{"compound": "Zr2CSi", "space_group": "Pmn21", "method": "HSE06", "DOS near E_F (about ±0.2 eV) [states/eV per atom]": 0.220}
{"compound": "SbNbO4", "space_group": "Cmc21", "measured": "SbNbO4 (Pna21): band gap = 3.12 eV (powder)", "method": "r²SCAN+SOC", "computed minimum direct band gap [eV]": 2.738}
{"compound": "CaCdSi", "space_group": "No. 194", "method": "PET-OMat-S (machine-learned potential)", "K_0 [GPa]": 48}
{"compound": "CoAl₄", "space_group": "No. 87", "method": "r2SCAN", "DOS near E_F (about ±0.2 eV) [states/eV per atom]": 0.421}